NaSrMnO3 [Cmce] by DFT (r2SCAN) => net spin moment 0.67 μ_B/atom
MnCoNi₆ intermetallic [Pmm2] by DFT (PBEsol) => net spin moment 1.05 μ_B/atom
cobalt boride (Co₄B₃) [C2/c] by DFT (PBEsol) => net spin moment 0.17 μ_B/atom
CdCrO2 [P21/m] by rSCAN => net spin moment 0.92 μ_B/atom